First-principles data

According to r2SCAN, TiWC2 (I41/amd) has a B0 of 332 GPa.
According to r2SCAN+rVV10, rhombohedral CsScZr3N5 (R3m) has a magnetization M of 0.00 μ_B/atom.
At the r2SCAN level, orthorhombic Pt3Hg2Bi2 (Cmcm) shows a density ρ of 13.84 g/cm^3, a decomposition energy ΔEd (compound minus competing phases) of 170 meV atom⁻¹, an energy of cohesion of 3.26 eV atom⁻¹ and a density of states at the Fermi energy of 0.46 per eV per atom.
According to r2SCAN+rVV10, orthorhombic FrPrF4 (Pnma) has a heat of formation of -3.95 eV atom⁻¹.
At the HSE06 level, AlO(OH) (Cmc21) shows a theoretical band gap of 7.24 eV.
According to HSE06, NaLaTe2 (R-3m) has a theoretical direct band gap of 2.81 eV and a theoretical SOC-corrected band gap of 1.75 eV.
At the DD-r2SCANH with spin-orbit coupling level, tetragonal In2TeS4 (I4/m) shows a theoretical band gap of 2.67 eV.
According to r2SCAN, hexagonal Be3Ga2Si6O18 (P6/mcc) has a magnetization M of 0.00 μ_B/atom.
At the r2SCAN level, HfMoB4 (Immm) shows a mean atomic volume of 9.3 Å3/atom.
According to r2SCAN+rVV10, cubic LiPtPb (F-43m) has a B0 of 76 GPa.
According to r2SCAN, rhombohedral Ti3N2Cl2 (R-3m) has a B0 of 53 GPa.
According to r2SCAN+rVV10, BaHfSe3 (Pnma) has a density ρ of 6.78 g/cm^3, a decomposition energy ΔEd (compound minus competing phases) of -32 meV atom⁻¹ and an energy of cohesion of 5.35 eV atom⁻¹.
According to r2SCAN, Nd2ThPt2 (C2/m) has a B0 of 66 GPa.
According to HSE06, triclinic La4RuW5O24 (P1) (remark: the magnetic order is undecided) has a maximum local moment m_max of 0.80 μB, a saturation magnetisation μ_0M_s of 0.05 T and a min(E_non-FM) − EFM of 0.0 meV per magnetic atom.
At the r2SCAN+rVV10 level, the (102) tetragonal Li4CuGa2SbS8 surface (P-42m) (remark: may be polar) shows a surface energy σ of 0.66 J m-2.
At the r2SCAN level, YAl15N16 (P-42m) shows a B0 of 200 GPa.
At the r2SCAN+D4 level, trigonal La3GeTe2 (P-3m1) shows a density ρ of 6.22 g/cm^3, a decomposition energy ΔEd (compound minus competing phases) of 40 meV atom⁻¹ and a density of states at the Fermi energy of 0.30 per eV per atom.
According to LDA, a neutral In-site vacancy (V_In) in hexagonal In2Ti8N7 (P-6m2) has a vacancy-induced change in total magnetic moment of 0.00 μB.
At the r2SCAN+rVV10 level, Y3InS (Pnma) (remark: the magnetic order is undecided) shows a maximum local moment m_max of 0.10 μB, a saturation magnetisation μ_0M_s of 0.09 T and a magnitude of the spin polarization at the Fermi level of 20 %.
According to r2SCAN, the (001) surface of Y6HfTcSi8O28 (P1) (remark: may be polar) has a surface energy σ of 1.10 J m-2.
At the G0W0 with spin-orbit coupling level, monoclinic BaPbO2 (C2/c) shows a theoretical band gap of 2.97 eV.
At the r2SCAN+rVV10 level, orthorhombic MnSn5O12 (Pmmm) shows a maximum local moment m_max of 2.64 μB, a saturation magnetisation μ_0M_s of 0.00 T and a min(E_non-FM) − EFM of -1 meV per magnetic atom.
At the r2SCAN level, CmN (Fm-3m) shows a density ρ of 13.58 g/cm^3, an energy of cohesion of 5.86 eV atom⁻¹ and a density of states at the Fermi energy of 0.099 per eV per atom.
According to r2SCAN, the (100) orthorhombic Co10Ge3Si7 surface (Pmc2_1) (remark: on the second side of (100), O next to Co, H to Ge) has an energy barrier for H2O dissociation from the molecularly adsorbed state (r²SCAN) of 0.84 eV, a DFT-r2SCAN reaction barrier for H2O dissociation starting from the free molecule and clean surface of 0.25 eV, an energy of dissociatively adsorbed H2O with adjacent fragments, using the r²SCAN functional of -0.56 eV and a r2SCAN TS energy for H2O dissociation relative to the gas-phase molecule and clean surface of 0.25 eV.
According to r2SCAN, tetragonal Ni5PtZn2 (P-4m2) has a mean atomic volume of 11.8 Å3/atom.
At the r2SCAN level, the (010) orthorhombic Mg2TeO5 surface (Cmcm) shows a surface energy σ of 0.90 J m-2.
At the HSE06 level, tetragonal Mg3In2SnTe8 (P-4) shows a theoretical band gap of 1.13 eV.
According to r2SCAN+rVV10, monoclinic Li2TiS3 (C2/m) has a density ρ of 2.70 g/cm^3, a decomposition energy ΔEd (compound minus competing phases) of -40 meV atom⁻¹ and an energy of cohesion of 4.46 eV atom⁻¹.
According to r2SCAN+rVV10, rhombohedral HgSb2F12 (R-3) has a magnetization M of 0.00 μ_B/atom.
At the HSE06 level, monoclinic In2SeS2 (Cm) shows a theoretical band gap of 1.44 eV.
At the HSE06 level, monoclinic AgMo2(PO4)3 (C2/c) shows a theoretical band gap of 1.69 eV.
At the r2SCAN level, LiTaW3S8 (P63/mmc) shows an elastic shear modulus of 37 GPa and a tensile modulus of 90 GPa.